According to LAK on r²SCAN geometries, a Ga atom (bonded to 6 O; to 5 O without the defect; 3.86 Å from the defect) at an O vacancy holding one H (charge -1; as H on metal; the missing O was bonded to 1 In and 3 Ga; nearest metals Ga at 1.7 Å, Ga at 1.9 Å, Ga at 2.2 Å, In at 2.5 Å and Ga at 3.4 Å) in amorphous In-Ga oxide (In:Ga = 1:2) (remark: such values missed their lab check; a learned potential made the glass; it may ionize in a larger cell; metals trap two of the electrons, and in HSE06 such forms are almost never as stable as charge +1) has a NQCC C_Q for Ga-71 of 14.2 MHz.

According to r2SCAN, a Ga atom (neighbours O at 1.87, 1.88 and 1.90 Å; H at 1.59 Å; nearest metal In at 2.97 Å; 1.54 Å from the defect) at an O vacancy holding one H (charge -1; as H on metal; the missing O was bonded to 3 Ga; nearest metals Ga at 1.5 Å, Ga at 2.1 Å, Ga at 2.4 Å, Ga at 3.7 Å and Ga at 3.8 Å) in a-InGaZnO (In:Ga:Zn = 1:4:1) (remark: such values missed their lab check; a learned potential made the glass; metals trap two of the electrons, and in HSE06 such forms are almost never as stable as charge +1) has a NQCC C_Q for Ga-71 of 26.6 MHz and an electric field gradient asymmetry parameter of 0.89.

At the r2SCAN level, a Ga atom (bonded to 4 O; 3.76 Å from the defect) at an O vacancy holding one H (charge -1; as H on metal; the missing O was bonded to 1 Ga and 2 Zn; nearest metals Zn at 1.4 Å, Ga at 1.8 Å, Zn at 2.0 Å, Zn at 3.4 Å and In at 3.6 Å) in a-InGaZnO (In:Ga:Zn = 1:1:4) (remark: not checked against measurements; a learned potential made the glass; it may ionize in a larger cell; metals trap two of the electrons, and in HSE06 such forms are almost never as stable as charge +1; without the cell's charged background, about 0.2 eV higher per unit of positive charge; with the core hole its sign may differ) shows a Ga 1s BE shift (initial state only) vs. mean Ga BE of the defect-free film of -0.39 eV and an initial-state ΔBE(Ga 1s) vs. the same atom without the defect of -0.05 eV.

According to r²SCAN ΔSCF on r²SCAN+rVV10 geometries, an Al atom (bonded to C and Cl, and to 3 Co of the surface) of intact adsorbed AlMe2Cl on clean Co(0001) (coverage 1.19 × 10¹⁴ cm⁻²) (remark: not checked against measurements; partly dissociated, with a bond stretched by over 18%; at best metastable, as a reacted form is lower) has a vacuum-referenced Al 2p3/2 BE shift (adsorbate-free substrate's work function added) from the vapor-phase Me2AlCl value for Al with bonds to 2 C and Cl of -2.28 eV, an initial-state part of the Al 2p3/2 shift (relative to Al bonded to 2 C and Cl in gaseous AlMe2Cl, after adding the adsorbate-free surface's work function) of 0.83 eV and a final-state (screening) part of the Al 2p3/2 shift (relative to Al bonded to 2 C and Cl in gaseous AlMe2Cl, after adding the adsorbate-free surface's work function) of -3.11 eV.

At the r²SCAN+rVV10 level, (Y, Al) co-substituted perovskite BaTiO3 (1 Y on Ba sites and 1 Al on Ti sites per 8 formula units) (one quasirandom arrangement, vanishing stress tensor, sp. gr. Cm) (remark: not checked against measurements) shows an average distance from Al to its bonded neighbors of 1.974 Å, a minimum first-shell bond length R_min of Al of 1.956 Å, a CN_eff(Al) of 5.9, a maximum displacement of aluminum atoms from their ideal sites of 0.09 Å and a maximum displacement of oxygen atoms from their ideal sites of 0.16 Å.

According to r2SCAN, the Y–C complex (YAl–CO) in corundum (aluminium oxide) (energetically preferred configuration in each charge state) (remark: the supercell may bias an open shell's anisotropy; not checked against measurements) has a dE_f/dε for biaxial strain in the (001) plane, tension positive, q = 0 of -531 meV/%, a minimum ∂E_form/∂ε over orientations, uniaxial tension along [100] with lateral relaxation, charge state 0 of -223 meV/% and a dE_f/dε for uniaxial stress ∥ [100] (ε > 0 in tension, q = 0, max. over orientations) of -155 meV/%.

At the r2SCAN level, Cl on Se's site next to O on Se's site in 2H-WSe2 (P63/mmc) (2H polytype, at the measured lattice, charge 0, Cs symmetry, atom: the defect's O, with 3 W as neighbours) shows a highest single-atom vibrational wavenumber with all other atoms frozen of 500 cm^-1, a second-highest vibrational wavenumber from the single-atom partial Hessian (all other atoms frozen) of 494 cm^-1 and a ν̃_E (softest axis, all other atoms fixed) of 480 cm^-1.

According to ωB97M-V/SMD//B3LYP-D4, Si-O bond cleavage in the borosilicate glass cluster model Si(OH)3-OB(OH)2 by HF together with H3PO4 in aqueous solution (1 M pre-complexed etchant, +3 explicit H2O, associative route) (remark: this method missed its lab check) has an overall free-energy barrier ΔG‡ (25 °C, largest climb from the reactants or any earlier minimum) of 63.9 kJ/mol and a log10 k (Eyring, per bond, k in s⁻¹, 25 °C, 1 M preassociated etchant) of 1.6.

At the rev-vdW-DF2 level, the reaction Al(acac)(CH3)2* → Al(CH3)2* + acac* on Al/Cu-terminated η2-CuAl(001) (axes b < c < a) (acac: acetylacetonate) (remark: this method puts whole depositions too far uphill) shows a surface reaction energy ΔE, each adsorbate in its own cell of 0.94 eV.

At the r²SCAN+rVV10 level, the reaction Si-O + NH3 → Si-NH2 + H-O of one molecule with one Si-O bond in amorphous SiO_x (x = 1.5) in a supercell of composition Si44O66 (for a representative 1.62 Å Si–O bond, attacked Si coordinated by 3 O and 1 Si, leaving O by 2 Si, Si–O–Si angle 150°) (remark: barely checked against measurements; the glass is a bond-switching model; probably about 0.2 eV too low, to judge by coupled cluster on molecules) shows a transition state energy ETS (referenced to the free gas and pristine glass) of 1.88 eV and an activation energy relative to the molecule's lowest-energy state next to the bond of 2.42 eV.

At the r²SCAN on HSE06 geometries level, Te at the O position (TeO) in quartz (silicon dioxide) (P3221) (charge +1, spin 1/2, about C1 symmetry, nucleus: O with 2 Si at 1.62 to 1.63 Å, 3.12 Å from the atom with the most spin) shows an oxygen-17 quadrupole coupling constant (QCC) of -5.14 MHz and a N↑ − N↓ in the atom's Voronoi cell of 0.050 electrons.

According to r²SCAN+rVV10, the reaction Si2H6(g) + H* → SiH3* + SiH4(g) (exchange with a surface group; the molecule's Si atom bonds to the surface group's H atom, and the rest of the molecule stays on the surface) at a surface P atom on H/GaP(001)-(2×2) (one H per dimer, 1.18 nm² cell) (remark: its k-points omit Γ, so the gap may be too wide) has a vacuum-referenced LUMO level of the slab after the step and desorption of any gaseous product of -3.03 eV.

According to r²SCAN+rVV10 on rev-vdW-DF2 geometries, an ordered monolayer of the phosphonic acid C18H39O3P (R-PO(OH)2 → RPO3H* + ½ H2, R = octadecyl) on clean Ru(0001) (molecular coverage 3.17 nm⁻², 1 per periodic cell) (remark: this kind of calculation missed its lab check; such changes were mostly too negative) has a change in work function after coating (Δφ) of -2.22 eV.

According to r²SCAN ΔSCF, an In atom (with a share of the trapped electrons; neighbours O at 2.10, 2.25, 2.26 and 2.44 Å; nearest metal In at 3.04 Å; 1.68 Å from the defect) at an O vacancy (charge 0; the missing O was bonded to 4 In; nearest metals In at 1.7 Å, In at 2.3 Å, In at 2.6 Å, In at 2.7 Å and Ga at 2.9 Å) in amorphous indium-gallium oxide (3:1 In:Ga) (remark: not checked against measurements; a learned potential made the glass; it may ionize in a larger cell) has a ΔBE(In 3d) relative to the In mean in the defect-free film of -0.60 eV.

At the r²SCAN ΔSCF level, an O atom (neighbours Ga at 1.90 Å (which has 4 O), Ga at 1.94 Å (4 O), Ga at 2.03 Å (6 O), In at 2.38 Å (6 O); 3.9 Å from the defect) at an O vacancy (charge +2; the missing O was bonded to 3 Ga; nearest metals Ga at 2.2 Å, Ga at 2.2 Å, Ga at 2.8 Å, Ga at 2.9 Å and Ga at 3.5 Å) in amorphous indium-gallium oxide (1:1 In:Ga) (remark: not checked against measurements; a learned potential made the glass; without the cell's charged background, about 0.2 eV higher per unit of positive charge) shows a ΔBE(O 1s) relative to the O mean in the defect-free film of 1.12 eV.

At the harmonic transition-state theory on optB88-vdW//rev-vdW-DF2 level, the elementary step CH3C(CH3)CH3* → CH3C(CH2)CH3* + H* on the Si termination of tetragonal WSi2(112) at 7.2 nm⁻² N precoverage (surface cell area 1.24 nm²) (remark: the same calculation in rev-vdW-DF2 missed its lab check on clean surfaces' barriers; the surface itself rearranges) shows a log10(kf/s⁻¹) at 200 °C of -3.3, a log10(kf/s⁻¹) at 300 °C of -0.5, a log10(kf/s⁻¹) at 400 °C of 1.6 and a base-10 logarithm of the per-site reverse rate constant in s⁻¹ at 300 °C and unit coverages of 1.7.

According to r2SCAN, polar orthorhombic (Pca21) Hf0.5Zr0.5O2 ((101) film at -1% biaxial strain, one quasi-random Hf16Zr16O64 cell, uniform polarization reversal through the tetragonal structure) (remark: not checked against measurements) has a barrier height for polarization switching of 65.1 meV per formula unit and a Ps = ΔP/2 along the c axis of 54.3 μC/cm2.

According to HSE06 ΔSCF on r²SCAN+rVV10 geometries, a Cl atom (bonded to Zr; accepting 2 H bonds from O; one of 4 alike) of intact adsorbed ZrCl4 on OH- and NH-covered beta-phase Si3N4(0001) (6.0 and 6.0 per nm², respectively) (coverage 0.67 × 10¹⁴ cm⁻²) (remark: its lab check passed, but had no case like this; the surface is metastable, as it has a lower form; a bond of the surface opens) has a Cl 2p3/2 BE (vs. E_vac of the adsorbate-free surface, one-point calibration to experiment) of 204.31 eV.

According to HSE06, Ni at an interstitial site (Ni(i)) in cubic yttrium(III) oxide (remark: a lower state may be missing; this method missed its lab check on levels) has a ZPL (e⁻ capture at q = +2) of 2.84 eV, a Franck-Condon shift dFC for capture of an electron by a center of charge +2 of 1.49 eV, an emission peak energy for radiative electron capture in charge state +2 of 1.35 eV and a luminescence band width at room temperature for capture of an electron by the defect with charge +2 of 0.75 eV.

At the PBE0-D3(BJ)//ωB97X-D3(BJ) level, the gas-phase dissociative electron attachment e⁻ + FeCpMe(CO)2 → FeCp(CO)2⁻ + CH3 (remark: not checked against measurements; the double hybrid and the other functionals disagree) shows a thermochemical threshold Eth(0 K) of 0.56 eV.

At the rev-vdW-DF2 level, the reaction Ni(EtCp)2* → Ni(EtCp)* + (EtCp)* on Al/Ni-terminated NiAl(110) precovered with 1.8 CH3CH(CH2)CH3 per nm² (1.64 nm² cell) (remark: DFT didn't follow the whole path) shows a TS Ni···C distance (bond cleavage) of 2.10 Å, a ν‡ (magnitude of the imaginary frequency, fixed slab) of 34 cm^-1, a net QTAIM charge on the adsorbate in the transition state of -0.15 e and a zero-point energy correction to the forward activation energy of -0.05 eV.

At the DD-PBE0 on r²SCAN+rVV10 geometries level, perovskite BaTiO3 with 4 K for Ba and 4 Ta for Ti per 8 formula units (one SQS cell, zero stress, Cc symmetry) (remark: not checked against measurements) shows a theoretical bandgap of 3.6 eV.

At the HSE06 on r²SCAN+rVV10 geometries level, AlN (wurtzite), Sr content 12.5% and Sn content 12.5% of cation sites (unstressed, disorder represented by a single Al36Sr6Sn6N48 quasirandom cell) (remark: this method missed its lab check) shows a theoretical bandgap (counting any defect levels) of 1.9 eV.

At the HSE06 ΔSCF on r²SCAN geometries level, an O atom (of a hydroxyl; neighbours Zn at 2.06 Å (which has 4 O), In at 2.08 Å (5 O), Zn at 2.14 Å (5 O); H at 1.037 Å; 1.04 Å from the defect) at interstitial H (charge +1; as a hydroxyl; nearest metals In at 2.4 Å, Zn at 2.4 Å, Zn at 2.5 Å, Zn at 2.6 Å and Zn at 2.7 Å) in amorphous In-Ga-Zn oxide (In:Ga:Zn = 2:1:3) (remark: a learned potential made the glass; without the cell's charged background, about 0.2 eV higher per unit of positive charge) shows a ΔBE(O 1s) relative to the O mean in the defect-free film of 1.06 eV.